Calculations on an F atom (bonded to Cl) of intact adsorbed ClF3 on hydroxyl-covered monoclinic HfO2(-111) with OH densities of 2.3 nm⁻² (terminal) and 2.3 nm⁻² (bridging) (adsorption density 0.76 nm⁻²) with HSE06 ΔSCF on r2SCAN+rVV10 geometries (remark: not checked against measurements; partly dissociated, with a bond stretched by over 18%; at best metastable, as a reacted form is lower; less sure, as electrons probably drifted into a level that the hole pulls down) yield a core-level F 1s binding-energy shift (relative to F bonded to Cl in gaseous ClF3, 1.61 Å from its heavy neighbour) of -5.83 eV.

With optB88-vdW//rev-vdW-DF2, we obtain for dissociation of adsorbed SiCl2N(CH3)2 into SiClN(CH3)2* and Cl* on Si-terminated NbSi2(10-12) (remark: not checked against measurements) a reaction energy (each species adsorbed separately) of -0.23 eV.

With r2SCAN + T-matrix and Boltzmann transport, we obtain for a P atom occupying an Al lattice site in alpha-Al2O3 (space group R-3c) (defect charge q = 0, n_def = 1 × 10^20 cm^-3, orientation-averaged) (remark: this method missed its lab check) a lattice thermal conductivity at 300 K (with only the defect's mass change) of 39.4 W/(m K) and a lattice thermal conductivity at 300 K (with only the defect's force-constant change) of 31.8 W/(m K).

Calculations on the gas-phase reaction NbCl5(NMe3) → NbCl5 + NMe3 with CCSD(T)//PBE0-D3(BJ) (remark: not checked against measurements) yield a bond dissociation enthalpy at 298 K of 102.2 kJ/mol.

With PBEsol on r2SCAN geometries, we obtain for a single interstitial Ir atom in a-HfSiO4 (charge state +2, E_F at midgap, averaged over the lowest-energy site of each cell) (remark: not checked against measurements; a learned potential made the glass) a solution energy (against bulk Ir) of 4.82 eV and a solution energy (against a free Ir atom) of -3.56 eV.

With HSE06, we obtain for a Bi atom occupying a Si lattice site in ordered Ge0.25Si0.75 (space group P-4m2) (ordered alloy, 2g site coordinated by 2 Si and 2 Ge, mean distance 2.38 Å) a distance from the Bi atom to its nearest neighbour, Si (charge +1) of 2.61 Å, a displacement of the Bi atom from the lattice site (charge +1) of 0.01 Å, a distance from the Bi atom to its nearest neighbour, Si (charge 0) of 2.64 Å and a displacement of the Bi atom from the lattice site (charge 0) of 0.03 Å.

Calculations on the fragmentation of adsorbed Al(CH3)3I into Al(CH3)2I and CH3 adspecies on Al-terminated Al3Ti(110) with RPBE//rev-vdW-DF2 (remark: only an estimate, as no saddle converged) yield an activation barrier from the adsorbed reactant of 0.35 eV.

Calculations on the gas-phase dissociative electron attachment e⁻ + i-C3F7CN → (CF3)2CCN⁻ + F (parent molecule: heptafluoroisobutyronitrile) with PBE0-D3(BJ)//ωB97X-D3(BJ) (remark: not checked against measurements) yield a thermochemical threshold energy at 0 K of 0.43 eV.

With HSE06, we obtain for an adatom of S on free-standing monolayer 1T-ZrS2 (remark: the defect holds the carrier little better than the perfect sheet does; one charge is never the lowest in HSE06 (negative U); such values missed their lab check) a transition level above valence band (+1/0) of 0.13 eV, a transition level below conduction band (+1/0) of 1.93 eV and a transition level relative to the vacuum level (+1/0) of -6.98 eV.

With HSE06, we obtain for intact Hf–O bond near the amorphous HfO2/amorphous Al2O3 interface (1.3 Å into the amorphous HfO2 from interface 1, total charge 0, reaction: Hf-O + H2 → Hf-H + H-O) (remark: one path at one site in one model; the bonds that change differ from those named; not checked against measurements) a forward barrier of 0.13 eV, a reverse barrier of 0.87 eV and a reaction energy (final less initial state) of -0.75 eV.

With transition-state theory with Eckart tunneling on ωB97M-V//ωB97X-D3(BJ), we obtain for the gas-phase reaction MoH2Cp2 + Si(NH2)4 → MoH2(NHSi(NH2)3)Cp + CpH (second reactant: a molecular model of an amino group; surface modeled: silicon nitride) (remark: not checked against measurements; another of the model's groups binds in the highest saddle, which may lie too low) a log10 of the rate constant in cm³ molecule⁻¹ s⁻¹ (100 °C, high-pressure limit) of -39.3, a log10 of the rate constant in cm³ molecule⁻¹ s⁻¹ (200 °C, high-pressure limit) of -34.3, a log10 of the rate constant in cm³ molecule⁻¹ s⁻¹ (300 °C, high-pressure limit) of -31.0 and a log10 of the rate constant in cm³ molecule⁻¹ s⁻¹ (400 °C, high-pressure limit) of -28.7.

With HSE06 on r2SCAN+rVV10 geometries, we obtain for tin-doped HfO2 in the polar Pca2_1 phase, Sn on 12.5% of cation sites (zero external stress, single Hf28Sn4O64 SQS cell, lowest-lying free (unconstrained) switching path found, 32-f.u. cell) (remark: the saddle is unconfirmed) a calculated band gap (at the transition state) of 6.01 eV.